Calculated properties

At the r²SCAN level, rhombohedral BaLa2Ni (space group R3m) shows a saturation magnetic polarisation Js of 0.014 T and a spin polarisation P(EF) of -17 %. According to r²SCAN, tetragonal Fe3Pd2 (space group P4/mmm) has a saturation magnetic polarisation Js of 1.71 T and a spin polarisation P(EF) of -63 %. According to r2SCAN+U, monoclinic VO2 (space group C2/c) has a saturation magnetic polarisation Js of 0.33 T. At the r2SCAN+rVV10 level, orthorhombic CsUTe6 (space group Pnma) shows a saturation magnetic polarisation Js of 0.079 T.